Simulation summary

Calculations on a single Rh adatom at an A-type step on Rh(111) with Si in every other edge site with transition-state theory on RPBE with PBEsol's prefactor (remark: the same calculation in r2SCAN+rVV10 missed its lab check on barriers; the adatom is metastable, as it's lower once it enters or rearranges the surface; the added element's arrangement is assumed) yield a rate per path of descending the step by a hop (25 °C) of 1300 s⁻¹, a rate per path of descending the step by a hop (100 °C) of 100000 s⁻¹, a rate per path of descending the step by a hop (250 °C) of 1.4e+07 s⁻¹ and a rate per path of descending the step by a hop (400 °C) of 2.2e+08 s⁻¹.